r2SCAN+rVV10 run on C₉H₅FN₂O₃ (No. 14) finished: n(C 2p) per atom summed over filled states = 2.7, occupied C 2p band center relative to the valence band maximum = -4.67 eV, n(H 1s) per atom summed over filled states = 0.7, occupied H 1s band center relative to the valence band maximum = -5.64 eV, n(O 2p) per atom summed over filled states = 4.2, occupied O 2p band center relative to the valence band maximum = -3.99 eV
r2SCAN+rVV10 run on TlCaBrCl2 (Cmcm) finished: energy separation between the two highest valence bands = 0.03 eV
DFT-r2SCAN run on YRhSb₂ (No. 129) finished: Y 4d partial density of states at the Fermi level per eV per Y atom = 0.52, Rh 4d partial density of states at the Fermi level per eV per Rh atom = 0.79, Sb 5s partial density of states at the Fermi level per eV per Sb atom = 0.035, Sb 5p partial density of states at the Fermi level per eV per Sb atom = 0.33
DFT-r2SCAN run on Ca₆FeN₅ (No. 193) finished: E(VB) − E(VB−1) in the spin channel of the valence-band maximum = 0.04 eV
DFT-r2SCAN run on HgGaAlS₄ (No. 82) finished: average volume of mercury atoms by Bader partitioning = 24.1 Å^3, average volume of gallium atoms by Bader partitioning = 12.3 Å^3, average volume of aluminum atoms by Bader partitioning = 5.3 Å^3, average volume of sulfur atoms by Bader partitioning = 29.6 Å^3
DFT-r2SCAN run on PdCu₄Zn₅ (No. 123) (remark: metallic, and in good metals electrons carry most of the heat) finished: B/G = 4.13, speed of sound (longitudinal) = 4.53 km/s, transverse acoustic velocity = 1.94 km/s, vm = 2.19 km/s, TD = 279 K, κ_min = 0.86 W m⁻¹ K⁻¹
r2SCAN+rVV10 run on La₄SbSeS₂ (No. 10) finished: elastic constant C44 = 62.2 GPa, elastic constant C55 = 61.6 GPa, elastic constant C66 = 43.8 GPa, elastic constant C15 = -26.9 GPa, elastic constant C25 = 26.5 GPa, elastic constant C35 = 0.2 GPa
r2SCAN+rVV10 run on EuY₂Te₄ (No. 10), 151Eu Mössbauer parameters finished: δIS (Eu, rel. to EuF₃) = -11.6 mm/s, eQV_zz(Eu) = -5.87 mm/s, europium electric field gradient (Vzz) = -4.67 ×10²¹ V/m², Eu quadrupolar asymmetry parameter ηQ = 0.27